When ferroelectric orthorhombic (Pca2_1) Hf0.5Zr0.5O2(001) sandwiched between short-circuited Si-terminated CoSi2(001) electrodes (8 cation planes thick, ordered alloy, fluorite-type CoSi2 strained to fit the film, abrupt single-domain model, polarization counted from cubic fluorite, with 1/2 O removed for each outermost cation at its top interface, polarized toward the top interface) is calculated with PBEsol with a finer k-mesh on r2SCAN+rVV10 geometries (remark: not checked against measurements; the electrode is strained by up to 5.1%; includes any change in the interface's reconstruction), the energy relative to the stoichiometric interface (O2 reference at 0 K, uncorrected) is 4.48 eV per O removed.